First-principles data

| Formula | Symmetry | System | Theory | Dimensionless e-ph coupling constant | measured |
|---|---|---|---|---|---|
| InZn2Ti | No. 123 | - | linear response in r2SCAN | 0.20 | - |
| BePd2Si | No. 4 | spin-orbit: if heavy | linear response in r2SCAN | 0.28 | - |
| ZrYB4 | No. 191 | spin-orbit: if heavy | linear response in r2SCAN | 0.28 | - |
| Sc6SeS5 | P-3m1 | - | linear response in r2SCAN | 0.62 | - |
| Zr7N8 | No. 225 | spin-orbit: if heavy | linear response in r2SCAN | 0.53 | - |
| Nb4Ti2O | No. 12 | spin-orbit: if heavy | linear response in r2SCAN | 1.02 | - |
| rock-salt VC | No. 225 | spin-orbit: if heavy | linear response in r2SCAN | 0.98 | - |
| Nb2Ti2C3Cl2 | No. 166 | - | linear response in r2SCAN | 0.81 | - |
| Ta5TmB12 | No. 47 | - | linear response in PBEsol | 0.59 | - |
| GaZnMg | No. 186 | - | linear response in r2SCAN | 0.58 | - |
| RhLaSi | No. 198 | - | linear response in PBEsol | 0.35 | - |
| Al3Ni2Si | No. 160 | spin-orbit: if heavy | linear response in r2SCAN | 0.37 | - |
| Ti2MoC2N | P63/mmc | spin-orbit: if heavy | linear response in r2SCAN | 0.93 | - |
| TaTi2Hf3N6 | No. 160 | - | linear response in r2SCAN | 0.69 | - |
| NbTi7N8 | No. 225 | - | linear response in r2SCAN | 0.99 | - |
| Pd2BaP2 | No. 139 | spin-orbit: if heavy | linear response in r2SCAN | 1.68 | - |
| Li5Si3 | No. 166 | spin-orbit: if heavy | linear response in r2SCAN | 0.55 | - |
| Ga6Er | No. 125 | - | linear response in r2SCAN | 0.53 | - |
| Nb8Zr | No. 148 | - | linear response in r2SCAN | 2.03 | - |
| TcMo4SiB2 | No. 38 | - | linear response in r2SCAN | 0.78 | - |
| Pr2BaSe3 | No. 164 | - | linear response in r2SCAN | 0.44 | - |
| Rh3Ti3SiP2 | No. 189 | spin-orbit: if heavy | linear response in r2SCAN | 0.70 | - |
| CoNb4Si | No. 124 | spin-orbit: if heavy | linear response in r2SCAN | 0.73 | - |
| Ti3ZrN3 | No. 160 | - | linear response in r2SCAN | 0.53 | - |
| NbC | P63/mmc | - | linear response in r2SCAN | 0.79 | NbC (Fm-3m): electron–phonon coupling constant = 0.61 |
| Nb2ZrSc3N6 | No. 63 | - | linear response in PBEsol | 0.42 | - |
| CuBe2 | I4/mmm | spin-orbit: if heavy | linear response in r2SCAN | 0.30 | - |
| ScZr2N3 | P63mc | - | linear response in r2SCAN | 0.23 | - |
| Mg5B6O2 | No. 166 | spin-orbit: if heavy | linear response in r2SCAN | 0.62 | - |
| EuGe2-type BaSi2 | - | - | linear response in r2SCAN | 0.35 | - |
| Nb2MoSe | P4/nmm | spin-orbit: if heavy | linear response in r2SCAN | 0.94 | - |
| Zr7N6H2 | No. 166 | - | linear response in PBEsol | 0.54 | - |